Simulation summary

Compound; Symmetry; Case; Method; Remark; Result
C; Fd-3m, No. 227; substitutional In impurity, charge +1, 2 unpaired electrons, no free-carrier scattering, 1e20 defects/cm³; HSE06 (partly with r2SCAN force constants) + T-matrix and Boltzmann transport; "the same calculation in r2SCAN missed its lab check on dopants that give free carriers; leaves out scattering by the defect's spin or reorientation; rough, as its spin state depends on the k-points"; "average phonon-defect scattering rate at 4 THz 19 ns⁻¹; average phonon-defect scattering rate at 6 THz 640 ns⁻¹; average phonon-defect scattering rate at 8 THz 98 ns⁻¹; average phonon-defect scattering rate at 12 THz 190 ns⁻¹; average phonon-defect scattering rate at 16 THz 190 ns⁻¹; average phonon-defect scattering rate at 24 THz 150 ns⁻¹"
monoclinic Ga2O3; -; O-site P, threefold (two tetrahedral Ga neighbors) O site, charge -1, P relaxed off the site, no free-carrier scattering, 1e20 defects/cm³; HSE06 (partly with r2SCAN force constants) + T-matrix and Boltzmann transport; "the same calculation in r2SCAN missed its lab check on dopants that give free carriers; the defect's scattering is probably a little low; the longest shear waves are probably too slow"; average phonon-defect scattering rate at 1 THz 1.8 ns⁻¹
Si; -; interstitial Na atom, charge +1, no free-carrier scattering, 1e20 defects/cm³; HSE06 (partly with r2SCAN force constants) + T-matrix and Boltzmann transport; the same calculation in r2SCAN missed its lab check on dopants that give free carriers; "average phonon-defect scattering rate at 1 THz 0.035 ns⁻¹; average phonon-defect scattering rate at 1.5 THz 0.20 ns⁻¹; average phonon-defect scattering rate at 2 THz 0.72 ns⁻¹; average phonon-defect scattering rate at 3 THz 6.2 ns⁻¹; average phonon-defect scattering rate at 4 THz 44 ns⁻¹; average phonon-defect scattering rate at 6 THz 120 ns⁻¹"
4H-SiC; -; Si-site Li, 4H polytype, quasi-cubic (k) Si site, charge -3, no free-carrier scattering, 1e20 defects/cm³; PBEsol (partly with r2SCAN force constants) + T-matrix and Boltzmann transport; "the same calculation in r2SCAN missed its lab check on dopants that give free carriers; the defect's scattering is probably a little low"; "average phonon-defect scattering rate at 2 THz 0.22 ns⁻¹; average phonon-defect scattering rate at 3 THz 1.1 ns⁻¹; average phonon-defect scattering rate at 4 THz 3.2 ns⁻¹; average phonon-defect scattering rate at 6 THz 18 ns⁻¹; average phonon-defect scattering rate at 8 THz 79 ns⁻¹; average phonon-defect scattering rate at 12 THz 64 ns⁻¹"
InP; -; P-site F, neutral, F relaxed off the site, like an interstitial beside a vacancy, 1e20 defects/cm³; PBEsol (partly with r2SCAN force constants) + T-matrix and Boltzmann transport; "the same calculation in r2SCAN missed its lab check; rough, as an atom is too loosely held to be harmonic"; "average phonon-defect scattering rate at 0.5 THz 0.64 ns⁻¹; average phonon-defect scattering rate at 1 THz 50 ns⁻¹; average phonon-defect scattering rate at 1.5 THz 67 ns⁻¹; average phonon-defect scattering rate at 2 THz 70 ns⁻¹; average phonon-defect scattering rate at 3 THz 180 ns⁻¹"
zinc-blende GaAs; F-43m; interstitial Si, charge +2, no free-carrier scattering, 1e20 defects/cm³; PBEsol (partly with r2SCAN force constants) + T-matrix and Boltzmann transport; "the same calculation in r2SCAN missed its lab check on dopants that give free carriers; the defect's scattering is probably a little low; from a small supercell, whose images affect the defect strongly"; "average phonon-defect scattering rate at 0.5 THz 0.015 ns⁻¹; average phonon-defect scattering rate at 1 THz 0.34 ns⁻¹; average phonon-defect scattering rate at 1.5 THz 6.4 ns⁻¹; average phonon-defect scattering rate at 2 THz 42 ns⁻¹; average phonon-defect scattering rate at 3 THz 73 ns⁻¹; average phonon-defect scattering rate at 4 THz 230 ns⁻¹"
MgO; -; Mg-site Mn, neutral, 5 unpaired electrons, 1e20 defects/cm³; HSE06 (partly with r2SCAN force constants) + T-matrix and Boltzmann transport; "the same calculation in r2SCAN missed its lab check; leaves out scattering by the defect's spin or reorientation"; "average phonon-defect scattering rate at 2 THz 0.18 ns⁻¹; average phonon-defect scattering rate at 3 THz 1.2 ns⁻¹; average phonon-defect scattering rate at 4 THz 6.5 ns⁻¹; average phonon-defect scattering rate at 6 THz 160 ns⁻¹; average phonon-defect scattering rate at 8 THz 41 ns⁻¹; average phonon-defect scattering rate at 12 THz 63 ns⁻¹"
ZnInGaO4; R3m; vacancy on O's site, ordered model, (1 Ga + 3 Zn)-coordinated O site, charge +2, no free-carrier scattering, 1e20 defects/cm³; PBEsol (partly with r2SCAN force constants) + T-matrix and Boltzmann transport; "the same calculation in r2SCAN missed its lab check on dopants that give free carriers; the defect's scattering is probably a little low; the real, disordered material conducts heat much less well; a lower structure may have been missed; this charge state may not be the stable one"; "average phonon-defect scattering rate at 0.5 THz 0.088 ns⁻¹; average phonon-defect scattering rate at 1 THz 1.3 ns⁻¹; average phonon-defect scattering rate at 1.5 THz 7.6 ns⁻¹; average phonon-defect scattering rate at 2 THz 66 ns⁻¹; average phonon-defect scattering rate at 3 THz 94 ns⁻¹; average phonon-defect scattering rate at 4 THz 65 ns⁻¹"
wurtzite ZnO; P63mc; Sb on Zn's site, charge +1, no free-carrier scattering, 1e20 defects/cm³; r2SCAN + T-matrix and Boltzmann transport; "this method missed its lab check on dopants that give free carriers; the defect's scattering is probably a little low"; "average phonon-defect scattering rate at 1.5 THz 210 ns⁻¹; average phonon-defect scattering rate at 2 THz 110 ns⁻¹; average phonon-defect scattering rate at 3 THz 54 ns⁻¹; average phonon-defect scattering rate at 4 THz 49 ns⁻¹"
zinc-blende GeSi; F-43m; Pt on Ge's site, ordered model, neutral, 1e20 defects/cm³; r2SCAN + T-matrix and Boltzmann transport; "this method missed its lab check; rough, as its electronic state depends on the k-points; the real, disordered material conducts heat much less well; rough, as an atom is too loosely held to be harmonic"; "average phonon-defect scattering rate at 0.5 THz 45 ns⁻¹; average phonon-defect scattering rate at 1 THz 81 ns⁻¹; average phonon-defect scattering rate at 1.5 THz 40 ns⁻¹; average phonon-defect scattering rate at 2 THz 79 ns⁻¹; average phonon-defect scattering rate at 3 THz 95 ns⁻¹; average phonon-defect scattering rate at 4 THz 81 ns⁻¹"
diamond-cubic Ge; Fd-3m; B on Ge's site, charge -1, no free-carrier scattering, 1e20 defects/cm³; HSE06 (partly with r2SCAN force constants) + T-matrix and Boltzmann transport; "the same calculation in r2SCAN missed its lab check on dopants that give free carriers; from a small supercell, whose images affect the defect strongly"; "average phonon-defect scattering rate at 0.5 THz 0.0097 ns⁻¹; average phonon-defect scattering rate at 1 THz 0.17 ns⁻¹; average phonon-defect scattering rate at 1.5 THz 1.1 ns⁻¹; average phonon-defect scattering rate at 2 THz 9.0 ns⁻¹; average phonon-defect scattering rate at 3 THz 61 ns⁻¹; average phonon-defect scattering rate at 4 THz 92 ns⁻¹"
cubic In2O3; -; In-site Ag, C2-symmetric In site, neutral, 1e20 defects/cm³; HSE06 (partly with r2SCAN force constants) + T-matrix and Boltzmann transport; "the same calculation in r2SCAN missed its lab check; the change in the bonds probably reaches beyond the atoms calculated"; "average phonon-defect scattering rate at 0.5 THz 0.012 ns⁻¹; average phonon-defect scattering rate at 1 THz 0.18 ns⁻¹; average phonon-defect scattering rate at 1.5 THz 0.88 ns⁻¹; average phonon-defect scattering rate at 2 THz 3.0 ns⁻¹; average phonon-defect scattering rate at 3 THz 16 ns⁻¹; average phonon-defect scattering rate at 4 THz 32 ns⁻¹"
BN; F-43m, No. 216; interstitial F atom, charge +1, no free-carrier scattering, 1e20 defects/cm³; r2SCAN + T-matrix and Boltzmann transport; "this method missed its lab check on dopants that give free carriers; the defect's scattering is probably a little low"; "average phonon-defect scattering rate at 3 THz 0.21 ns⁻¹; average phonon-defect scattering rate at 4 THz 50 ns⁻¹; average phonon-defect scattering rate at 6 THz 3.1 ns⁻¹; average phonon-defect scattering rate at 8 THz 13 ns⁻¹; average phonon-defect scattering rate at 12 THz 70 ns⁻¹; average phonon-defect scattering rate at 16 THz 86 ns⁻¹"
alpha-Al2O3; -; Al-site Fe, neutral, 5 unpaired electrons, 1e20 defects/cm³; r2SCAN + T-matrix and Boltzmann transport; "this method missed its lab check; leaves out scattering by the defect's spin or reorientation"; "average phonon-defect scattering rate at 2 THz 0.15 ns⁻¹; average phonon-defect scattering rate at 3 THz 1.0 ns⁻¹; average phonon-defect scattering rate at 4 THz 5.1 ns⁻¹; average phonon-defect scattering rate at 6 THz 140 ns⁻¹; average phonon-defect scattering rate at 8 THz 93 ns⁻¹; average phonon-defect scattering rate at 12 THz 67 ns⁻¹"
zinc-blende BP; -; interstitial Ni atom, neutral, 1e20 defects/cm³; r2SCAN + T-matrix and Boltzmann transport; this method missed its lab check; "average phonon-defect scattering rate at 1.5 THz 0.54 ns⁻¹; average phonon-defect scattering rate at 2 THz 4.2 ns⁻¹; average phonon-defect scattering rate at 3 THz 530 ns⁻¹; average phonon-defect scattering rate at 4 THz 24 ns⁻¹; average phonon-defect scattering rate at 6 THz 20 ns⁻¹; average phonon-defect scattering rate at 8 THz 32 ns⁻¹"